{"formula": "theta-Al2O3", "sg": "C2/m", "case": "vacancy of Al, in its lowest form at each charge", "xc": "hybrid DFT (HSE06)", "remark": "a doubtful state; not checked against measurements", "relaxation volume ΔV_rel of the -3 charge state, Fermi energy at the valence band edge [Å³]": -0.5, "charge-state -3 relaxation volume, Fermi level pinned to the conduction band edge [Å³]": -22.3, "rate of change of the formation energy with equibiaxial tensile strain in (001), charge -3, Fermi level at the top of the valence band [meV/%]": 210, "slope of defect formation energy vs. tensile strain, uniaxial stress along [100], charge -3, Fermi level at the valence band edge [meV/%]": -30}
{"formula": "4H-silicon carbide", "sg": "No. 186", "case": "Ru_{Si}, in its lowest form at each charge", "xc": "hybrid DFT (HSE06)", "remark": "not checked against measurements", "relaxation volume ΔV_rel of the -1 charge state, Fermi energy at the valence band edge [Å³]": 6.0, "charge-state -1 relaxation volume, Fermi level pinned to the conduction band edge [Å³]": 5.6, "rate of change of the formation energy with equibiaxial tensile strain in (001), charge -1, Fermi level at the top of the valence band [meV/%]": -75, "slope of defect formation energy vs. tensile strain, uniaxial stress along [100], charge -1, Fermi level at the valence band edge [meV/%]": -30}